| Crystal | Symmetry | Case | Method | Remark | Result |
|---|---|---|---|---|---|
| HfWSi | Pnma, No. 62 | zinc on the tungsten site, 1 in 8 | r2SCAN+SOC | - | density of states within about 0.4 eV of the Fermi level 0.349 states/eV per atom |
| L21 ScPd2Ga | - | - | WC | - | density of states within about 0.4 eV of the Fermi level 0.514 states/eV per atom |
| ZrTi2Fe2Cu | I4mm, No. 107 | - | r2SCAN | - | volume 14.3 Å³/atom |
| Ga4Al2NP5 | P3m1 | neutral Ga vacancy (site 1 of 4), 36-atom cell | PBEsol | doubtful | net spin moment of the cell 0.376 μB; largest spin moment on one atom 0.057 μB |
| Nb3MoCN2 | Immm, No. 71 | - | HISS | - | calculated band gap 0.00 eV |
| Ti3MoRh2 | P4/mmm, No. 123 | (110) facet, 6.6 Å film | r2SCAN | - | work function 4.38 eV |
| K2ZnBr4 | P21/m | neutral K vacancy (site 1 of 2), 28-atom cell, from the pure elements | TM | doubtful: it includes the strain energy of another functional's geometry | formation energy 4.80 eV |
| Ag4Al3 | R3m, No. 160 | (11-20) facet, 4.4 Å film | PBEsol | - | surface energy 1.17 J/m2 |
| Tl2Sn2S3 | C2/c | neutral Sn vacancy, 28-atom cell | PBEsol | - | calculated widest gap near the Fermi level 0.473 eV; calculated gap between filled and empty levels 0.473 eV |
| MnCo4In | F-43m, No. 216 | neutral vacant manganese site, 24-atom cell | PBEsol | - | density of states within about 0.4 eV of the Fermi level 1.228 states/eV per atom; spin polarisation near the Fermi level -50.94 %; net spin moment of the cell 32.59 μB; largest spin moment on one atom 3.346 μB |
| LiC2HO2 | P-1 | (010) surface, 14.1 Å film | HSE06 | - | surface energy 0.28 J/m2 |
| HfZr3Al2C2 | P3m1 | - | BEEF-vdW | - | density of states within about 0.4 eV of the Fermi level 0.374 states/eV per atom |